* Ca5SbP2 [I4/mcm]: HSE06 average DOS within approximately ±0.4 eV of the Fermi level 0.250 states/eV per atom
* BaGdO2 [R-3m], (11-20) surface, 3.5 Å film: HSE06 (remark: doubtful: it includes the strain energy of another functional's geometry) surface energy γ 0.48 J/m^2
* Zr3N4 [R-3m], (11-20) surface, 6.8 Å film: PBEsol EA 2.55 eV
* HfNb2C3 [P-3m1], (10-10)-oriented surface, 8.3 Å thin film: r²SCAN average nearest-neighbor distance 2.085 Å, slab thickness d between the centres of the outermost atoms 7.030 Å, separation of the closest pair of atoms 1.957 Å
* Ca2O2Cl3 [C2/m], (0 1 0)-oriented surface, 4.0 Å thin film: HSE06 theoretical bandgap energy 0.00 eV
* Co5PtAl6 [Cmmm]: PBEsol unit-cell parameter a 4.051 Å, unit-cell edge length b 12.15 Å, unit-cell edge length c 5.754 Å
* LaTeSe2O [P4/nmm], (1 0 0)-oriented surface, 8.2 Å thin film: HSE06 (remark: doubtful: it includes the strain energy of another functional's geometry) surface energy γ 0.61 J/m^2
* ZrV15C8S8 [P3m1]: LDA average DOS within approximately ±0.4 eV of the Fermi level 0.715 states/eV per atom